[r2SCAN meta-GGA] rhombohedral Ni3PdSc4 (10-10) in R-3m, t_film = 6.5 Å: electronic density of states near the Fermi level (within about 0.2 eV) = 0.730 states/eV per atom
[HSE06 hybrid DFT] tetragonal AgMgBaGe2 in I-4m2: electronic density of states near the Fermi level (within about 0.2 eV) = 0.227 states/eV per atom
[r2SCAN meta-GGA] HfMoN2 in Pnma, (010) surface, 4.5 Å film: electronic density of states near the Fermi level (within about 0.2 eV) = 0.512 states/eV per atom
[r2SCAN+D3(BJ)-ATM] CuS2 in R-3m, (11-20) surface, 12.7 Å film: electronic density of states near the Fermi level (within about 0.2 eV) = 0.452 states/eV per atom